Compound & System & Theory & Remark & Result \\
\hline
NH₂/NH-terminated amorphous Si₃N₄ (4.3 NH₂/nm², 4.3 NH/nm²) & reaction N-H* + Ru(EtCp)2 → N-Ru(EtCp)* + EtCpH (Ru(EtCp)2 = bis(ethylcyclopentadienyl)ruthenium) at a full inhibitor layer of 1,2,4-triazole (bound by triazole + NH2* → C2H2N3* + NH3; 3.4 per nm²), in-plane cell area 1.16 nm², pressure of the gas 10 Pa & transition-state theory on ωB97M-V//r2SCAN+rVV10 & not checked against measurements; its edge-sharing tetrahedra may be unusually reactive; one patch of a glass that a learned potential made; the slab has a lower form; with estimated vibrations & log10 of the site-normalised net rate (s⁻¹) at 150 °C, parallel reactions not considered -30.9; log10 of the site-normalised net rate (s⁻¹) at 250 °C, parallel reactions not considered -25.2; log10 of the site-normalised net rate (s⁻¹) at 350 °C, parallel reactions not considered -21.4 \\
TiN (100), bare & reaction HfCl4 → HfCl3* + Cl* at a full inhibitor layer of aniline (bound by aniline → C6H6N* + ½ H2; 4.5 per nm²), less one molecule per cell,, in-plane cell area 1.78 nm², pressure of the gas 10 Pa & transition-state theory on rev-vdW-DF2//r2SCAN+rVV10 & not checked against measurements; from a constrained structure, not a true saddle; the top may be a constrained point on the way into the layer; with estimated vibrations & log10 of the site-normalised net rate (s⁻¹) at 150 °C, parallel reactions not considered -0.8; log10 of the site-normalised net rate (s⁻¹) at 250 °C, parallel reactions not considered -0.6; log10 of the site-normalised net rate (s⁻¹) at 350 °C, parallel reactions not considered -0.4 \\
amorphous Al₂O₃ surface with an OH density of 7.2 nm⁻² & reaction [C6H6N]* + Mo(C6H6)2 → [C6H6N]Mo(C6H6)* + C6H6 at a full inhibitor layer of aniline (bound by aniline + OH* → C6H6N* + H2O; 4.5 per nm²), less one molecule per cell,, in-plane cell area 1.11 nm², pressure of the gas 10 Pa & transition-state theory on rev-vdW-DF2//r2SCAN+rVV10 & not checked against measurements; a structure isn't fully relaxed; from a constrained structure, not a true saddle; one patch of a glass that a learned potential made; the slab has a lower form; the true top may be higher; with estimated vibrations & log10 of the site-normalised net rate (s⁻¹) at 150 °C, parallel reactions not considered -22.8; log10 of the site-normalised net rate (s⁻¹) at 250 °C, parallel reactions not considered -18.3; log10 of the site-normalised net rate (s⁻¹) at 350 °C, parallel reactions not considered -15.2 \\
amorphous HfO₂ surface with an OH density of 6.7 nm⁻² & reaction Hf(NMe2)4 → HfC8H24N4(H)* (in which the surface's O-H bond parts, with what it took from the surface in brackets; Hf(NMe2)4 = tetrakis(dimethylamido)hafnium) at a full inhibitor layer of bis(dimethylamino)dimethylsilane (bound by SiMe2(NMe2)2 + H* → SiC4H12N* + C2H7N; 1.7 per nm²), less one molecule per cell,, in-plane cell area 1.19 nm², pressure of the gas 10 Pa & transition-state theory on rev-vdW-DF2//r2SCAN+rVV10 & not checked against measurements; one patch of a glass that a learned potential made; other bonds change too; the product can fall back, so it assumes a further step that takes 1 s; with estimated vibrations & log10 of the site-normalised net rate (s⁻¹) at 150 °C, parallel reactions not considered 4.1; log10 of the site-normalised net rate (s⁻¹) at 250 °C, parallel reactions not considered 3.2; log10 of the site-normalised net rate (s⁻¹) at 350 °C, parallel reactions not considered -0.5 \\
bare Mo(110) slab & reaction MoCl5 → MoCl4* + Cl* at a full inhibitor layer of benzenethiol (bound by PhSH → C6H5* + S* + ½ H2; 2.0 per nm²), in-plane cell area 1.54 nm², pressure of the gas 10 Pa & transition-state theory on r2SCAN+rVV10 & not checked against measurements; an upper limit; other bonds change too; the inhibitors move aside, over an unknown barrier; with estimated vibrations & log10 of the site-normalised net rate (s⁻¹) at 250 °C, parallel reactions not considered 4.1; log10 of the site-normalised net rate (s⁻¹) at 400 °C, parallel reactions not considered 4.1; log10 of the site-normalised net rate (s⁻¹) at 550 °C, parallel reactions not considered 4.0 \\
amorphous SiO₂ surface with an OH density of 4.1 nm⁻² & reaction [C6H6N]* + MoO2Cl2 → Cl* + [C6H6N]MoO2Cl at a full inhibitor layer of aniline (bound by aniline + OH* → C6H6N* + H2O; 3.4 per nm²), less one molecule per cell,, in-plane cell area 1.45 nm², pressure of the gas 10 Pa & transition-state theory on optB88-vdW//r2SCAN+rVV10 & not checked against measurements; one patch of a glass that a learned potential made; the slab has a lower form; with estimated vibrations & log10 of the site-normalised net rate (s⁻¹) at 250 °C, parallel reactions not considered -8.6; log10 of the site-normalised net rate (s⁻¹) at 400 °C, parallel reactions not considered -6.8; log10 of the site-normalised net rate (s⁻¹) at 550 °C, parallel reactions not considered -5.5 \\
bare Ru(0001) slab & reaction C6H6N* + NH3 → aniline + NH2* at a full inhibitor layer of aniline (bound by aniline → C6H6N* + ½ H2; 1.9 per nm²), in-plane cell area 1.57 nm², pressure of the gas 10 Pa & transition-state theory on optB88-vdW//r2SCAN+rVV10 & r2SCAN+rVV10 missed its lab check on layers' densities and losses; the loss may only thin the layer & log10 of the site-normalised net rate (s⁻¹) at 150 °C, parallel reactions not considered -12.7; log10 of the site-normalised net rate (s⁻¹) at 250 °C, parallel reactions not considered -8.9; log10 of the site-normalised net rate (s⁻¹) at 350 °C, parallel reactions not considered -6.4; log10 of the site-normalised net rate (s⁻¹) at 450 °C, parallel reactions not considered -4.5 \\
bare W(110) slab & reaction [C5H7O2]* + HfCp(OMe)3 → OMe* + [C5H7O2]Hf(C5H5)(OMe)2* (HfCp(OMe)3 = (cyclopentadienyl)trimethoxohafnium) at a full inhibitor layer of acetylacetone (enol) (bound by Hacac → C5H7O2* + ½ H2; 2.7 per nm²), in-plane cell area 1.48 nm², pressure of the gas 10 Pa & transition-state theory on rev-vdW-DF2//r2SCAN+rVV10 & not checked against measurements; the product can fall back, so it assumes a further step that takes 1 s; with estimated vibrations & log10 of the site-normalised net rate (s⁻¹) at 150 °C, parallel reactions not considered -30.0; log10 of the site-normalised net rate (s⁻¹) at 250 °C, parallel reactions not considered -27.9; log10 of the site-normalised net rate (s⁻¹) at 350 °C, parallel reactions not considered -26.5 \\